Interstitial O in TaB2 (P6/mmm) (under 1 bar of O2, if no compound forms) was studied in r2SCAN+rVV10 on rescaled r2SCAN geometries (remark: not checked against measurements; the real crystal is probably full of vacancies, unlike this ideal one), where its log10 of the oxygen solubility (atoms per host atom) at 100 °C equals -24.6, its log10 of the oxygen solubility (atoms per host atom) at 400 °C equals -15.8 and its log10 of the oxygen solubility (atoms per host atom) at 800 °C equals -11.7.